| Formula | Symmetry | Method | Modulus of rigidity [GPa] | E-modulus [GPa] |
|---|---|---|---|---|
| WC-type ZrSe | - | DFT-r2SCAN | 77 | 193 |
| Mg2Pd5Cd | Pbam | DFT-r2SCAN | 43 | 116 |
| Ba2CuO3 | Immm | DFT-r2SCAN | 41 | 107 |
| LiCa4Ag3 | Pmm2 | r2SCAN+rVV10 | 13 | 35 |
| SrCaMgWO6 | Pc | DFT-r2SCAN | 83 | 208 |
| ZrPt5Ga | P4/mmm | DFT-r2SCAN | 89 | 235 |
| V3C2 | Cmcm | DFT-r2SCAN | 173 | 433 |
| ScTiAs | I4/mmm | DFT-r2SCAN | 74 | 183 |
| V2Co21B6 | Fm-3m | DFT-r2SCAN | 106 | 276 |
| Ba4Rh | Cmce | DFT-r2SCAN | 6 | 15 |
| TaO2 | I41/a | DFT-r2SCAN | 97 | 258 |
| Hf2CuGe4 | Cmcm | DFT-r2SCAN | 80 | 199 |
| NbFeB | P-62m | DFT-r2SCAN | 169 | 410 |
| Ni2Pd4As3 | Amm2 | DFT-r2SCAN | 22 | 64 |
| Ho3GaS6 | Cmc21 | r2SCAN+rVV10 | 36 | 92 |
| ZnScGaO4 | P21/m | DFT-r2SCAN | 62 | 165 |
| BaNi2Sb2 | C2/m | r2SCAN+rVV10 | 29 | 74 |
| Y31TiAg32 | Im-3m | DFT (LDA) | 32 | 86 |
| thiospinel CuTi2S4 | - | r2SCAN+rVV10 | 41 | 108 |
| Ru11IrO48 | C2 | r2SCAN+rVV10 | 12 | 28 |
| ordered Mg0.5Cd0.5SnAs2 | I-4 | r2SCAN+rVV10 | 25 | 65 |
| InVCl3 | P63cm | r2SCAN+rVV10 | 7 | 20 |
| pyrochlore lutetium dititanate | - | r2SCAN+U | 112 | 286 |
| Hf2NbC3 | P-3m1 | DFT-r2SCAN | 209 | 497 |